Simulation summary

AgGa₃AsPSe₂ in P1 was studied in PBEsol, where its energy relative to the ordered Pmm2 structure equals -1.266 meV atom⁻¹. SiSSe in P222₁ was studied in rev-vdW-DF2, where its energy relative to the ordered Pmm2 structure equals -13.46 meV atom⁻¹.